Within r²SCAN+rVV10, the reaction GeH3* → GeH2* + H* (decomposition of an adsorbed fragment; the group's H moves to a surface Si atom that is three or more bonds from its site, and its Ge atom bonds to a surface Si atom that is bonded to its site) at the two atoms of one dimer (Si-GeH3 and Si-H) on otherwise clean Si(001)-2x1 strained in plane by −1.5% (in-plane supercell area 2.29 nm²) (remark: a bare dimer is flat rather than buckled in some state; other bonds change too; the path was followed in a higher electronic state) is found to have a H-Si internuclear distance across the new bond in the optimized product structure of 1.49 Å and a Ge-Si internuclear distance across the new bond in the optimized product structure of 2.39 Å.
Within r²SCAN+rVV10, the reaction GeH4(g) + Cl* → H* + GeH3Cl(g) (exchange with a surface group; the two bonds swap partners) at a surface Si atom on Cl-covered Si0.5Ge0.5(001)-2×1, strained to the lattice of Si (−2.0%) (2.36 nm² cell) (remark: one random arrangement of the alloy) is found to have a H-Si internuclear distance across the new bond in the optimized product structure of 1.49 Å.
The reaction C5H9O2* + H2 → tBuCOOH + H* at a full inhibitor layer of pivalic acid (bound by tBuCOOH + NH2* → C5H9O2* + NH3; 3.4 per nm²) on amorphous Si3N4 with surface densities of 4.3 NH2 and 4.3 NH per nm² (in-plane cell area 1.16 nm²) was studied in r²SCAN+rVV10 (remark: its edge-sharing tetrahedra may be unusually reactive; one patch of a glass that a learned potential made; the slab has a lower form), where its length of the H-Si bond created by the reaction, measured in the product equals 1.48 Å.
Within r²SCAN+rVV10, the reaction BH2* → BH* + H* (decomposition of an adsorbed fragment; the group's H moves to a surface Si atom that is three or more bonds from its site, and its B atom bonds to a surface Si atom that is two bonds from its site) at the two atoms of one dimer (Si-BH2 and Si-H) on otherwise clean 2×1-reconstructed Si(001) with one P atom at the closest like top site that shares no bond with the site (in-plane supercell area 2.36 nm²) (remark: a bare dimer is flat rather than buckled in some state; the surface rearranged as it relaxed) is found to have a H-Si internuclear distance across the new bond in the optimized product structure of 1.49 Å and a B-Si internuclear distance across the new bond in the optimized product structure of 2.00 Å.
Within r²SCAN+rVV10, the reaction C2H5* → H* + C2H4(g) (β-hydride elimination; the group's β H atom goes to the Si atom that bore the alkyl) at two bonded surface atoms (Si-C2H5 and C-H) on 4H-polytype SiC(11-20) otherwise covered by H (in-plane supercell area 1.07 nm²) is found to have a H-Si internuclear distance across the new bond in the optimized product structure of 1.49 Å.